Simulation summary

[r2SCAN on HSE06 geometries] wurtzite gallium nitride in P6_3mc, Li replacing Ga complexed with Sn replacing Ga, charge 0, spin 1/2, about C1 symmetry, nucleus: N with 3 Ga at 1.94 to 1.95 Å and 1 Li at 2.34 Å, with the most spin (remark: in a test radical the isotropic part was over 25% off the all-electron value): isotropic ¹⁴N hyperfine coupling a = 48.7 MHz, axial ¹⁴N hyperfine coupling b (A∥ = a + 2b) = 33.4 MHz